{"formula": "C2H8N2O7V2Zn2", "sg": "No. 4", "xc": "r²SCAN+U+rVV10", "bulk over shear modulus": 2.18, "longitudinal sound speed [km/s]": 5.05, "transverse sound speed [km/s]": 2.69, "mean sound speed [km/s]": 3.01, "Debye temperature [K]": 419, "minimum lattice thermal conductivity [W/(m K)]": 1.3}
{"formula": "CsNaOsO4", "sg": "No. 82", "xc": "HSE06 hybrid DFT", "theoretical band gap [eV]": 2.56}
{"formula": "Nb2VTe4Se2", "sg": "No. 156", "xc": "r²SCAN+rVV10", "electrons per atom (filled shells, Te 5p)": 4.1, "band centre from the Fermi level (filled shells, Te 5p) [eV]": -2.71, "electrons per atom (filled shells, Se 4p)": 4.5, "band centre from the Fermi level (filled shells, Se 4p) [eV]": -2.86}
{"formula": "ZnSnGe2O6", "sg": "No. 15", "case": "119Sn nuclear gamma resonance (NGR) spectrum", "xc": "r2SCAN meta-GGA", "isomer shift against CaSnO3 or SnO2 (Sn) [mm/s]": 3.06, "quadrupole splitting (Sn) [mm/s]": 1.91, "field gradient Vzz (Sn) [×10²¹ V/m²]": -22.4, "field gradient's asymmetry (Sn)": 0.45}
{"formula": "NiMn2Te4", "sg": "No. 12", "xc": "r2SCAN meta-GGA", "states at Fermi level with spin-orbit coupling [per eV per atom]": 0.36}
{"formula": "BaZn4Sn3", "sg": "No. 123", "xc": "r2SCAN meta-GGA", "wavelength (dip in reflectance) [nm]": 570, "reflectance (dip in reflectance) [%]": 55}
{"formula": "USi3", "sg": "No. 221", "xc": "r2SCAN meta-GGA", "mean Bader charge (U) [e]": 1.16, "mean Bader charge (Si) [e]": -0.39}
{"formula": "NiPd3Sb2", "sg": "Cmc21", "xc": "r2SCAN meta-GGA", "mean Bader charge (Ni) [e]": -0.04, "mean Bader charge (Pd) [e]": -0.28, "mean Bader charge (Sb) [e]": 0.44}
{"formula": "Cs6PdSb2", "sg": "No. 166", "xc": "r²SCAN+rVV10", "electrons per atom (filled shells, Cs 5p)": 5.9, "band centre from the Fermi level (filled shells, Cs 5p) [eV]": -10.63, "electrons per atom (filled shells, Pd 4d)": 9.6, "band centre from the Fermi level (filled shells, Pd 4d) [eV]": -1.71, "electrons per atom (filled shells, Sb 5s)": 1.7, "band centre from the Fermi level (filled shells, Sb 5s) [eV]": -8.06}
{"formula": "CuAs2Cl", "sg": "No. 160", "xc": "r²SCAN+rVV10", "electron density of states mass [m_e]": 2.0, "effective density of conduction states at 300 K [per cm³]": 6.9e+19, "distance to the next conduction band [eV]": 3.02, "hole mass [m_e]": 1.1, "hole density of states mass [m_e]": 4.6, "effective density of valence states at 300 K [per cm³]": 2.5e+20}
{"formula": "HfIr7", "sg": "No. 225", "xc": "r2SCAN meta-GGA", "mean Bader charge (Hf) [e]": 1.88, "mean Bader charge (Ir) [e]": -0.27}
{"formula": "AgCrTaS4", "sg": "Imma", "xc": "r2SCAN meta-GGA", "electrons per atom (filled shells, Ag 4d)": 9.7, "band centre from the Fermi level (filled shells, Ag 4d) [eV]": -4.46, "electrons per atom (filled shells, Cr 3d)": 4.7, "band centre from the Fermi level (filled shells, Cr 3d) [eV]": -3.00, "electrons per atom (filled shells, Ta 5d)": 3.6, "electrons per atom (filled shells, S 3p)": 4.7}
{"formula": "SrZnSn(PO4)2", "sg": "No. 2", "xc": "r2SCAN meta-GGA", "electron mass (at 5° from a) [m_e]": 0.88, "electron mass (at 12° from the normal to the ac plane) [m_e]": 11, "electron mass (at 19° from c) [m_e]": 29}
{"formula": "PtRhTe2", "sg": "Amm2", "xc": "r2SCAN meta-GGA", "states at Fermi level with spin-orbit coupling [per eV per atom]": 0.48}
{"formula": "Ti3VRh12", "sg": "P4/mmm", "xc": "r2SCAN meta-GGA", "resistivity times mean free path along worst axis [×10⁻¹⁶ Ω m²]": 9.92}
{"formula": "Ba2RhZrO6", "sg": "No. 225", "xc": "r2SCAN meta-GGA", "electrons per atom (filled shells, Ba 5p)": 5.9, "band centre from the Fermi level (filled shells, Ba 5p) [eV]": -11.32, "electrons per atom (filled shells, Rh 4d)": 7.0, "band centre from the Fermi level (filled shells, Rh 4d) [eV]": -3.38, "electrons per atom (filled shells, Zr 4d)": 2.0, "band centre from the Fermi level (filled shells, Zr 4d) [eV]": -3.94}
{"formula": "Tl2UCl5F", "sg": "No. 8", "xc": "r²SCAN+rVV10", "field gradient Vzz (F) [×10²¹ V/m²]": 1.04, "field gradient's asymmetry (F)": 0.10}
{"formula": "Ru2ZnSi", "sg": "No. 225", "xc": "r2SCAN meta-GGA", "mean interband ε2 from 800 to 2500 nm": 21}
{"formula": "PtBr", "sg": "No. 166", "xc": "r²SCAN+rVV10", "energy above hull [meV/atom]": 0.0, "cohesive energy [eV/atom]": 4.04, "density [g/cm³]": 10.37, "formation energy with spin-orbit coupling [eV/atom]": -0.207}
{"formula": "CuGe2SiAs4", "sg": "No. 42", "xc": "r2SCAN meta-GGA", "elastic constant (C44) [GPa]": 39.9, "elastic constant (C55) [GPa]": 32.9, "elastic constant (C66) [GPa]": 29.3}
{"formula": "LaGaOS2", "sg": "Pbcm", "xc": "r2SCAN meta-GGA", "distance to the next valence band [eV]": 0.20}
{"formula": "TiFeP", "sg": "No. 189", "xc": "r2SCAN meta-GGA", "shear modulus [GPa]": 120, "Young's modulus [GPa]": 295, "Poisson ratio": 0.23, "density [g/cm³]": 5.97, "hydrostatic bulk modulus [GPa]": 185, "universal anisotropy index": 0.21}
{"formula": "Ti4Co2Ni3", "sg": "No. 12", "xc": "r2SCAN meta-GGA", "nearest neighbours (Ti–Ni) [Å]": 2.38, "nearest neighbours (Ti–Co) [Å]": 2.52}
{"formula": "Sc3Ni8Rh", "sg": "No. 160", "xc": "r2SCAN meta-GGA", "net moment [μB per atom]": 0.21}